DFT results

LAK + Landauer transport predicts that Ag at the Σ17 (410)[001] symmetric tilt grain boundary in fcc Cu (substituting for Cu, 1.26 solute atoms per nm²) (remark: the same calculation in r2SCAN missed its lab check on pure metals' clean boundaries; may not be converged) has a ΔRA relative to the clean boundary of 0.010 fΩ m², an area-normalized resistance of 0.143 fΩ m², a ⟨R⟩, average electron reflection probability of 13.9 % and a G/A (Landauer) of 0.9742 ×10¹⁵ S/m².

LAK + Landauer transport gives interstitial C at the asymmetric 52.2° grain boundary (3 -4 0)/(2 -11 10) (Σ75) in CsCl-type NiAl (site ranked 56 of 108 from the most stable by a learned potential, 0.81 solute atoms per nm²) (remark: the same calculation in r2SCAN missed its lab check on pure metals' clean boundaries; may not be converged) a ΔRA relative to the clean boundary of 0.142 fΩ m², an area-normalized resistance of 0.919 fΩ m², an average probability that an electron coming from the (3 -4 0) grain is reflected of 48.3 %, an average probability that an electron coming from the (2 -11 10) grain is reflected of 48.9 % and a G/A (Landauer) of 0.5289 ×10¹⁵ S/m².

PBEsol + Landauer transport predicts that Cl solute at the (10-11)[1-210] STGB in hcp Ru (substituting for Ru, 1.52 solute atoms per nm²) (remark: the same calculation in r2SCAN missed its lab check on pure metals' clean boundaries; may not be converged) has a ΔRA relative to the clean boundary of 0.17 fΩ m², an area-normalized resistance of 0.454 fΩ m², a ⟨R⟩, average electron reflection probability of 42.3 % and a G/A (Landauer) of 0.9324 ×10¹⁵ S/m².

LAK + Landauer transport gives Ru solute at the Σ5 (310)[001] STGB in bcc Mo (substituting for Mo, 6.37 solute atoms per nm²) (remark: the same calculation in r2SCAN missed its lab check on pure metals' clean boundaries; may not be converged) a ΔRA relative to the clean boundary of 0.1 fΩ m², an area-normalized resistance of 0.803 fΩ m², a ⟨R⟩, average electron reflection probability of 48.7 % and a G/A (Landauer) of 0.6072 ×10¹⁵ S/m².

PBEsol + Landauer transport predicts that S at the Σ5 (210)[001] symmetric tilt grain boundary in fcc Rh (interstitial, 6.19 solute atoms per nm²) (remark: the same calculation in r2SCAN missed its lab check on pure metals' clean boundaries; the solute changed the boundary's structure; may not be converged) has a ΔRA relative to the clean boundary of 0.528 fΩ m², an area-normalized resistance of 0.846 fΩ m², a ⟨R⟩, average electron reflection probability of 66.4 % and a G/A (Landauer) of 0.7855 ×10¹⁵ S/m².

PBEsol + Landauer transport gives the Cl-substituted Σ5 (210)[001] STGB (Ru site) of CsCl-type RuAl (0.84 solute atoms per nm²) (remark: the same calculation in r2SCAN missed its lab check on pure metals' clean boundaries; may not be converged) a ΔRA relative to the clean boundary of 0.23 fΩ m², an area-normalized resistance of 1.93 fΩ m², a ⟨R⟩, average electron reflection probability of 72.0 % and a G/A (Landauer) of 0.3739 ×10¹⁵ S/m².

r²SCAN + Landauer transport predicts that Co substituting for Sc at the Σ5 (210)[001] symmetric tilt grain boundary in L12 Al3Sc (0.89 solute atoms per nm²) (remark: this method missed its lab check on pure metals' clean boundaries; may not be converged) has a ΔRA relative to the clean boundary of 0.48 fΩ m², an area-normalized resistance of 2.02 fΩ m², a ⟨R⟩, average electron reflection probability of 53.7 % and a G/A (Landauer) of 0.2665 ×10¹⁵ S/m².

PBEsol + Landauer transport gives Zn segregated at the fcc Ir Σ5 (210)[001] symmetric tilt GB (substituting for Ir, 3.03 solute atoms per nm²) (remark: the same calculation in r2SCAN missed its lab check on pure metals' clean boundaries; may not be converged) a ΔRA relative to the clean boundary of 0.303 fΩ m², an area-normalized resistance of 0.751 fΩ m², a ⟨R⟩, average electron reflection probability of 60.8 % and a G/A (Landauer) of 0.8092 ×10¹⁵ S/m².

LAK + Landauer transport gives B on the Si sublattice at the (113) twin in C54 TiSi2 (1.4 solute atoms per nm², with a the shortest axis and c the longest) (remark: the same calculation in r2SCAN missed its lab check on pure metals' clean boundaries; may not be converged) a ΔRA relative to the clean boundary of -0.060 fΩ m², an area-normalized resistance of 1.60 fΩ m², a ⟨R⟩, average electron reflection probability of 49.2 % and a G/A (Landauer) of 0.3069 ×10¹⁵ S/m².

PBEsol + Landauer transport predicts that Ti occupying Mo sites at a symmetric tilt boundary in C11b MoSi2 (boundary plane (112), tilt axis [1-10]) (2.44 solute atoms per nm²) (remark: the same calculation in r2SCAN missed its lab check on pure metals' clean boundaries; may not be converged; sensitive to the cell, as the crystal has few channels) has a ΔRA relative to the clean boundary of 12.3 fΩ m², an area-normalized resistance of 26.0 fΩ m², a ⟨R⟩, average electron reflection probability of 79.0 % and a G/A (Landauer) of 0.03034 ×10¹⁵ S/m².

PBEsol + Landauer transport predicts that interstitial H at the (211) twin boundary in θ-CuAl2 (1.36 solute atoms per nm²) (remark: the same calculation in r2SCAN missed its lab check on pure metals' clean boundaries; may include another fault beside the boundary; may not be converged) has a ΔRA relative to the clean boundary of 0.045 fΩ m², an area-normalized resistance of 0.912 fΩ m², a ⟨R⟩, average electron reflection probability of 47.4 % and a G/A (Landauer) of 0.5192 ×10¹⁵ S/m².

r²SCAN + Landauer transport predicts that Co substituting for Si at the Σ3 (112)[1-10] symmetric tilt grain boundary in fluorite CoSi2 (0.96 solute atoms per nm²) (remark: this method missed its lab check on pure metals' clean boundaries; what a magnetic solute adds depends strongly on the functional; the functionals differ on the solute's moment; may not be converged) has a ΔRA relative to the clean boundary of 0.070 fΩ m², an area-normalized resistance of 1.78 fΩ m², a ⟨R⟩, average electron reflection probability of 59.1 % and a G/A (Landauer) of 0.3320 ×10¹⁵ S/m².

r²SCAN + Landauer transport predicts that O at the Σ3 (111)[1-10] symmetric tilt grain boundary in bcc W (interstitial, 1.44 solute atoms per nm²) (remark: this method missed its lab check on pure metals' clean boundaries; may not be converged) has a ΔRA relative to the clean boundary of -0.12 fΩ m², an area-normalized resistance of 1.35 fΩ m², a ⟨R⟩, average electron reflection probability of 53.3 % and a G/A (Landauer) of 0.3956 ×10¹⁵ S/m².